DFT results

[HSE06-D3(BJ)//r2SCAN+rVV10] amorphous SiO2 with 4.1×10¹⁴ OH/cm², reaction O-[C4H12NSi]* + MoOCl4 → O-MoCl4(O[C4H12NSi])* at a full inhibitor layer of bis(dimethylamino)dimethylsilane (bound by SiMe2(NMe2)2 + H* → SiC4H12N* + C2H7N; 2.1 per nm²), less one molecule per cell,, supercell area of 1.45 nm² (remark: not checked against measurements; its electronic state is in doubt; one patch of a glass that a learned potential made; the adsorbed precursor is ionized, so this holds only at about one per cell; the reference layer relaxed to a lower form; the slab has a lower form): activation barrier (from the adsorbed state) = 2.68 eV